[GGA-PBEsol] Sc₅Bi₃S (P6₃/mcm): bulk modulus B = 79 GPa
[GGA-PBEsol] YCu₂P₂ (P4/nmm): lattice parameter a = 4.049 Å, cell parameter along the c axis = 9.267 Å, mass density = 6.075 g/cc, mean nearest-neighbour (NN) spacing = 2.437 Å, average distance d_avg from Y to the 18 nearest atoms = 3.124 Å
[GGA-PBEsol] YPdCd (P6̄2m): D(E) averaged from about 0.4 eV below to about 0.4 eV above E_F = 0.683 states/eV per atom
[GGA-PBEsol] UFe2CSi (Cmcm): net magnetization = 0.2 Bohr magnetons per atom
[GGA-PBEsol] LaCoO₃ (Pnma), (001) surface, 8.1 Å slab: D(E) averaged from about 0.2 eV below to about 0.2 eV above E_F = 0.718 states/eV per atom, spin polarisation near the Fermi level = -72.77 %, largest on-site spin moment = 1.605 μB
[PBEsol+DMFT] MgNiO₃ (R3̄), (0001) surface, 4.5 Å slab: max. long-lived d moment (PM state) = 0.034 μB, largest instantaneous d-shell moment m_inst = 1.168 μB
[r²SCAN+D3(BJ)-ATM] BaAs₃ (P2₁/c): volume per atom = 29 Å³ per atom
[r²SCAN-L] PtTa2Se6, Sn substituting for Ta in a sheet, 1 in 6 (remark: doubtful): substitutional energy = 3.0 eV
[r²SCAN+rVV10] TaSn₂PtSe₈ (P3m1), S_Se center (site 5 of 8), 1 out of 32: lattice parameter a = 3.710 Å, cell parameter along the c axis = 24.21 Å, average of the 3 shortest interatomic distances from the doping site = 2.417 Å, ΔV/V (per-atom volumes) = -0.454 %
[HSE] VNi₂Zn (P4/mmm), (110) surface, 5.4 Å slab: work function φ = 4.3 eV
[HSE12] Cs₂PtHgBr₆ (I4/mmm), (100) surface, 15.6 Å slab: ionisation energy = 6.7 eV
[r²SCAN] CoPt₆In (Pmmm), Pd_Co center, 1 out of 4: substitutional energy = 0.5 eV
[r²SCAN+SOC] Au₂Ag (I4/mmm), Cd_Ag center, 1 out of 9 (remark: doubtful: it includes the strain energy of another functional's geometry): substitutional energy = -0.3 eV
[TM] LaIr₃Pt₂ (P6/mmm), neutral Ir_Pt center, periodic cell with 36 atoms: D(E) averaged from about 0.4 eV below to about 0.4 eV above E_F = 0.855 states/eV per atom
[HSE12] SrZnBiH (P3m1), (112̄0) surface, 13.5 Å slab: ionisation energy = 4.6 eV
[HSE12] fergusonite LuNbO₄, Mn_Nb center, 25% Mn-doped: theoretical largest eigenvalue gap in the neighborhood of the Fermi level = 3.852 eV, theoretical electronic gap between occupied and empty levels = 3.852 eV, net spin magnetic moment per cell = 2 μB, largest on-site spin moment = 1.937 μB